According to HISS, the O-decorated N vacancy close to the interface of Si2N2O on Si(001) (d_int = 0.2 Å (in Si, from interface #1)) (remark: one site in one model; the defect moves or rebonds away from this site; not checked against measurements) has a reaction energy ΔE for passivation with a reservoir of O2 molecules (Fermi level in the middle of the silicon band gap, negative when exothermic) of -5.48 eV and a passivation reaction energy (negative if exothermic) from H2O, releasing H2, Fermi level at mid-gap of Si of -2.72 eV.
According to DFT (r2SCAN), a Si dangling bond (backed by two Si and one O) with added O near the interface of Al2O3 on Si(001) (depth 0.6 Å in the Si, lower (001) face against Al2O3, interface 2) (remark: one site in one model; the site was built around H, so may be tight; a lower structure may be missing; the passivant also bonds to other atoms; not checked against measurements) has a reaction energy ΔE for passivation with a reservoir of O2 molecules (Fermi level in the middle of the silicon band gap, negative when exothermic) of -4.93 eV and a passivation reaction energy (negative if exothermic) from H2O, releasing H2, Fermi level at mid-gap of Si of -2.44 eV.